First-principles data

| formula | symmetry | theory | electronic permittivity by r2SCAN |
|---|---|---|---|
| CdAl4As4Se | R3m, no. 160 | r2SCAN | 7.94 |
| Cd2Zn2TeSe3 | C2 | r2SCAN | 6.88 |
| Sr2Bi2Se5 | P-3m1, no. 164 | r2SCAN | 9.04 |
| Cd(C4H4N2)(SCN)2 | C2/m, no. 12 | r2SCAN | 3.05 |
| Sm2O2Te | I4/mmm, no. 139 | r2SCAN | 6.33 |
| NaCuS2 | P21/c | r2SCAN | 5.70 |
| NOClF4 | I4cm, no. 108 | r2SCAN | 3.04 |
| Cu2BeSnTe4 | I-4, no. 82 | r2SCAN | 13.27 |